Simulation summary

Calculations on C interstitial at the coincidence-site-lattice interface between B20 CoSi(001) and Ti-terminated TiN(111) (most stable interstitial site, solute density one per 1.15 nm², cells matched 6:15 at the surfaces, in-plane twist 0°, TiN strains 1.5% and -2.4%) with r2SCAN (remark: not checked against measurements; an idealized interface, with no sites tried inside the TiN; the host has moments that may be an artifact; the interface was relaxed in a higher electronic state) yield an energy of the segregated solute minus that of the solute at an interstitial site in bulk CoSi of -4.05 eV.

Calculations on O GB diffusion in fcc Al (along the Σ3(112)[1-10] STGB) with RPBE (remark: the same calculation in r2SCAN missed its lab check) yield a segregation energy relative to the most stable site in bulk Al (negative = favourable) of -0.12 eV.

Calculations on the loss of one O atom from adsorbed HCOOH to the Ni(111) surface, leaving CHOH* and O* with optB88-vdW//rev-vdW-DF2 (remark: not checked against measurements) yield a ΔrE for separately adsorbed species of 0.16 eV.

Calculations on the reaction Si-C + NH3 → Si-NH2 + H-C of one molecule with one Si-C bond in amorphous SiBCN with 8 at.% H (Si28B24N54C8H10 model) (at one 1.77 Å bond picked for a low transition state and for a low product, with the attacked Si bonded to 2 N and 1 C, and the leaving C to 1 B and 2 Si at angles of 110° and 117° to the bond, with the molecule beside it, before it reacts) with r²SCAN+rVV10 (remark: the glass is a bond-switching model) yield a distance between the attacked Si and the leaving C of 1.81 Å, a Si(attacked)–N(molecule) distance of 1.86 Å, a distance of the transferred hydrogen atom from the molecule's nitrogen atom of 1.03 Å and a leaving C–transferred H separation of 3.13 Å.

With HSE06, we obtain for Ti on Hf's site in monoclinic HfO2 in P21/c (charge +1, spin 1/2, about C1 symmetry, nucleus: O with 1 Ti at 1.88 Å and 2 Hf at 2.16 to 2.21 Å, 2.6 Å from the atom with the most spin) a principal component of A(¹⁷O) with the smallest absolute value of 0.33 MHz, a ¹⁷O HFC principal value Aii (second largest in magnitude) of -0.48 MHz, a ¹⁷O principal hyperfine coupling constant (largest in magnitude) of -42.1 MHz and a core-polarisation term of the isotropic ¹⁷O HFCC of 12.1 MHz.

Calculations on the etch step (*NH)2(*O)SiF + HF(g) → (*NH)2SiF2 + *OH (HF breaking the Si-O back bond) on amorphous Si2N2O with 1.7 NH2, 3.4 OH and 3.4 NH per nm² (at the Si that starts bonded to F at 1.59, O at 1.64, N at 1.69 and N at 1.71 Å, whose 1.64 Å bond breaks, 1.18 nm² cell) with RPBE//r²SCAN+rVV10 (remark: not checked against measurements; its edge-sharing tetrahedra may be unusually reactive; one patch of a glass that a learned potential made; one site of one small amorphous model; the surface is metastable, as it has a lower form) yield an energy change on forming the product from the separated reactants of -0.40 eV.

Calculations on a suspended 0.42 nm diameter [110]-oriented nanowire of cobalt monosilicide (CoSi) in P213, No. 198 (8 atoms/cell, cell formula Co4Si4, 300 K, I ∥ wire axis) with RPBE on rescaled r²SCAN geometries (remark: not checked against measurements; partly reconstructed from the ideal cut; another spin state competes) yield a ballistic conductance at E − EF = -0.2 eV of 0.632 G₀, a ballistic conductance at E − EF = -0.1 eV of 0.439 G₀, a ballistic conductance at E − EF = +0.1 eV of 0.450 G₀ and a ballistic conductance at E − EF = +0.2 eV of 1.33 G₀.

Calculations on aqueous [Mn(NH3)(OH)(H2O)4]²⁺ (octahedral, quintet) with ωB97M-V/SMD//B3LYP-D4 with 12 explicit outer waters (remark: a structure keeps a stray imaginary mode) yield a net intrinsic atomic orbital charge of the outer-sphere water molecules of 0.46 e.

Calculations on an H atom (neighbours Ga at 1.64 Å (which has 3 O), In at 2.08 Å (5 O), Zn at 2.25 Å (4 O); nearest O at 2.58 and 2.63 Å) at an O vacancy holding one H (charge +1; as H on metal; the missing O was bonded to 1 In, 1 Ga and 1 Zn; nearest metals Ga at 1.7 Å, Zn at 2.1 Å, In at 2.1 Å, In at 3.6 Å and In at 3.8 Å) in amorphous In-Ga-Zn-O (In:Ga:Zn = 2:1:1) with r2SCAN (remark: such values missed their lab check, which had only other elements; a learned potential made the glass) yield a ²H quadrupolar coupling constant (C_Q) of 0.070 MHz and an EFG asymmetry parameter η of 0.27.

Calculations on an interstitial lanthanum impurity in amorphous hydrogenated carbon (a-C:H, 36% H) (Fermi energy at midgap) with r2SCAN (remark: not checked against measurements; the glass is a bond-switching model; no lower charge was tried) yield an energetically favoured charge state of 0.00 e.

Calculations on the gas-phase ligand-exchange reaction MoCl5 + AlI3 → MoCl4I + AlClI2 with ωB97X-D3(BJ) yield a length of the first reactant's molybdenum–chlorine bond undergoing reaction of 2.28 Å, a Mo–Cl Mayer bond order in the first reactant (reacting bond) of 1.13, a Hirshfeld partial charge on the Mo atom of the first reactant of 0.65 e, a R_Al–I (reacting bond in reactant 2) of 2.43 Å, a MBO of the reacting Al–I bond in reactant 2 of 1.29 and a charge on the aluminum centre in the second reactant by Hirshfeld partitioning of 0.35 e.

With r²SCAN+rVV10, we obtain for the reaction O-Ga(NMe2)2* + H2O → O-Ga(NMe2)(OH)* + HNMe2 (co-reactant's ligand exchange; following O-H* + Ga(NMe2)3 → O-Ga(NMe2)2* + HNMe2; the grafted Ga is bonded to one O and one OH of the surface) on amorphous InGaZnO4 surface bearing 6.9 OH groups per nm² (surface cell area 1.16 nm²) (remark: one patch of a glass that a learned potential made) a TS distance between the H and N atoms that become bonded of 1.32 Å, a TS distance between the Ga and O atoms that become bonded of 2.14 Å, a TS bond length of the O–H bond that is cleaved of 1.20 Å, a TS bond length of the Ga–N bond that is cleaved of 1.97 Å and a νi(TS), lower bound of 918 cm^-1.